formula, space group, system, functional, remark, work function φ [eV], experiment
tetragonal VTe4, #124, "(100) face, 19.1 Å slab", DFT-HSE06, -, 4.8, -
monoclinic TiHfTe4, #10, "2D sheet, 3 ML", optB88-vdW, -, 5.1, -
Sc4AgIn2Ga, R-3m, "(10-10) surface, 5.6 Å film", WC, -, 3.3, -
trigonal Al6PdLa2, #164, "(10-10) face, 15.7 Å slab", r2SCAN+SOC, -, 3.1, -
V2Ru, Cmcm, "(010) surface, 12.6 Å film", MS-B86bl, -, 4.5, -
orthorhombic CoFe4, #69, "(010) face, 7.9 Å slab", DFT-r2SCAN, -, 4.9, -
gamma-manganese(IV) oxide, #12, "(001) face, 6.0 Å slab", DFT (LDA), not the ground state, 6.9, "MnO2 (β, P42/mnm): work function = 5.38 eV (pyrolytic, n-type, high vacuum after heat treatment)"
tetragonal NbYAsO, #129, "(100) face, 7.9 Å slab", DFT-PBEsol, -, 3.8, -